Calculated properties

With r2SCAN meta-GGA, we obtain for Ni4Sb [C2/c] an enthalpy of formation of -0.05 eV atom⁻¹. With optB86b-vdW, we obtain for Zn2P2S6 [C2/m] a volume per atom of 19.8 Å³/atom. Calculations on 10^19 cm⁻³ Mg-doped AlAs from growth at 400 °C and anion share 0.3 with VASP (PBEsol with hybrid band edges) (remark: in holes, at the solubility limit) yield a log₁₀ of the upper limit on doping in cm⁻³ of 14.91. With r2SCAN+D4, we obtain for GaAlS3 [Cc] an enthalpy of formation of -1.03 eV atom⁻¹. Calculations on the (31-1) surface of W4TcP5 [C2] with RPBE yield a ΔE_N (RPBE) of -0.54 eV. With DD-r2SCANH with spin-orbit coupling, we obtain for TlGaF4 [Cmcm] a calculated electronic band gap of 6.64 eV. Calculations on CuGaSe2, doped with 10^19 cm⁻³ P, grown at 850 °C with anion share 0.5 and copper share 1 with VASP (PBEsol with hybrid band edges) yield a common logarithm of the number of holes per cubic centimeter of 18.01, an acceptor ionization energy of 0.0408 eV and a chemical-potential supersaturation of 0.339 eV. With r2SCAN meta-GGA, we obtain for ScCu2PbP2 [P-3m1] (face: (0 0 1)) a Wulff-shape surface energy Σγ_hkl A_hkl/ΣA_hkl of 0.62 J/m², a flatness of the equilibrium crystal shape of 2.24, an elongation of the Wulff polyhedron of 1, a particle sphericity from the Wulff construction of 0.81, an energy of formation of a 5 nm nanocrystal of -0.493 eV atom⁻¹ and a proportion of the equilibrium crystal habit covered by {0001} faces of 42 %. Calculations on Y2PBr2 [R-3m] with vdW-DF3-opt2 yield a calculated density of 4.61 g cm⁻³, an energy above the lowest-energy combination of other phases of -75 meV per atom and a density of states at the Fermi energy of 0.26 per eV per atom. With r2SCAN meta-GGA, we obtain for Sc3Sn7 [Cmmm] a magnetic moment per atom of 0.00 μB/atom. Calculations on NbSe2Cl2 [P-1] with HSE06 hybrid DFT yield a calculated electronic band gap of 1.88 eV. Calculations on Pb2GaF7 [P-1] with r2SCAN meta-GGA yield an enthalpy of formation of -2.71 eV atom⁻¹. Calculations on Ge–35% Si alloy with Ga and Sn concentrations of 10^20.7 and 10^20 cm⁻³ respectively, grown at 550 °C and a hydrogen partial pressure of 10^0 bar with our DFT code (r2SCAN) (remark: in holes, at the solubility limit) yield a log₁₀ of the upper limit on doping in cm⁻³ of 20.47. With PBEsol rigid separation, we obtain for WC/HfO2 (2.3 nm)/SiO2 (0.7 nm) an interfacial work of separation of 2.51 J/m². With HSE06 hybrid DFT, we obtain for In2Ge3Te3O18 [P321] a magnetic moment per atom of 0.00 μB/atom. With r2SCAN meta-GGA, we obtain for Pt2GeTe [P3m1] a volume per atom of 21.1 Å³/atom.